First-principles data

According to r2SCAN meta-GGA, MgZn3Se4 (Pm) has a static εr of 8.7.
According to GFN1-xTB (tight binding), Al4GaPAs4 (#44) (at 3 GPa) has a volume per atom of 21.0 Å³/atom.
According to r2SCAN meta-GGA, RuNiSrGe2 (#119) (+3% biaxial strain in the (001) plane) has an a of 4.200 Å, a unit-cell edge length c of 10.73 Å, a D_calc of 6.889 g cm⁻³, a mean nearest-neighbor separation of 2.604 Å, a minimum first-shell coordination distance d_min of Ru of 2.427 Å and a maximum distance from Ru to its first-shell neighbors of 2.427 Å.
According to HSE06 hybrid DFT, ScBa2O3F (#129) (-2.4% uniaxial strain along [001]) has a theoretical minimum vertical band gap of 5.346 eV, an energy relative to the unstrained structure of 3.151 meV per atom and a uniaxial stress (+ tensile, − compressive) of -2.585 GPa.
At the DFT (PBEsol) level, Mn3V2Si (#166) shows a vt (polycrystal) of 3.899 km/s and a Debye temperature from elastic wave velocities of 572.4 K.
According to r2SCAN meta-GGA, MgCa3O4 (P-43m) (on the lattice of MgCd3O4) has a mean nearest-neighbor separation of 2.061 Å and an average distance from the Ca site to its 4 nearest neighbors of 2.196 Å.
According to SG4, CuPdYMg (#216) has a theoretical band-gap energy of 0.00 eV.
According to r2SCAN+D3(BJ), PdSrF6 (#225) has an enthalpy of formation of -2.50 eV per atom.
According to HSE06 hybrid DFT, Ga5AgZr (#123) (remark: doubtful: it includes the strain energy of another functional's geometry) has an enthalpy of formation of -0.16 eV per atom.
According to SevenNet-l3i5 (machine-learned potential), Al4InP5 (#8) has a volume per atom of 21.8 Å³/atom.
According to HSE06 hybrid DFT, In3PS3 (#8) has a theoretical minimum vertical band gap of 1.577 eV.
At the DFT (PBEsol) level, MgSc2 (#63) shows an electronic density of states near the Fermi level (within about 0.4 eV) of 1.257 states/eV per atom.